Computed values

PBEsol predicts that In<sub>2</sub>ScNaCl<sub>6</sub> (R3, No. 146) has a lowest Γ-point phonon frequency excluding acoustic modes (imaginary reported as negative) of 36.82 cm-1, a one-third of the trace of the high-frequency dielectric tensor of 3.972, a mean long-wavelength refractive index of 1.993 and a Δn (n<sub>e</sub> − n<sub>o</sub>) of -0.034.
PBEsol gives BaSrAl4S4Se4 (C222) (at 4 GPa) a lowest Γ-point phonon frequency excluding acoustic modes (imaginary reported as negative) of 27.21 cm-1.
PET-OMAD-S (machine-learned potential) predicts that CaSrBa<sub>2</sub>S<sub>4</sub> (P2/m, No. 10) (+2.25% [100] uniaxial strain) has a lowest Γ-point phonon frequency excluding acoustic modes (imaginary reported as negative) of 64.79 cm-1.
r2SCAN predicts that Al<sub>2</sub>In<sub>3</sub>PSb<sub>4</sub> (R3m, No. 160) ((0001)-plane biaxial strain: +3%) has a lowest Γ-point phonon frequency excluding acoustic modes (imaginary reported as negative) of 29.45 cm-1.